First-principles data

We ran BEEF-vdW on Zn₃Ni₇ in C2/m, monoclinic and found that its density of electronic states g(E) within roughly 0.2 eV on either side of the Fermi level is 0.939 states/eV per atom, its spin polarisation in the vicinity of the Fermi level is -43.93 % and its maximum site-projected spin moment is 0.346 μ_B.
When Zr₃Mg₅ in I4/mmm, tetragonal (-4.5% biaxial strain in (001), no Poisson relaxation) is calculated with HSE, the calculated VBM–CBM gap is 0.00 eV.
We ran LAK on AgCs₂Br₇ in I4/mmm, tetragonal and found that its electron effective mass m* is 0.25 m₀.
We ran MS-B86bl on Hf3TaS2Te5Se in Pm (-1.5% biaxial strain in the (010) plane) and found that its density of electronic states g(E) within roughly 0.4 eV on either side of the Fermi level is 0.380 states/eV per atom.
When Zn2GaAl in C2/m (-1.2% biaxial strain in the (001) plane) is calculated with r²SCAN, the a-axis lattice constant is 8.994 angstrom, the b lattice parameter is 2.781 angstrom, the lattice constant c is 4.983 angstrom, the mass density is 6.189 g/cm3, the mean nearest-neighbour distance is 2.714 angstrom and the shortest Al–X distance (X in the first shell) is 2.706 angstrom.
We ran PBE0 on NiTiCl₆ in P3̄1m, trigonal and found that its calculated VBM–CBM gap is 3.93 eV.
When Ta₂CaO₆ in P4/mmm, tetragonal is calculated with HSE, the calculated min. direct gap is 4.230 eV.
We ran PET-OMat-S (machine-learned potential) on Cs₃SO₄H in P4̄3m, cubic (+2% [111] uniaxial strain) and found that its V/N is 25.0 Å³ per atom.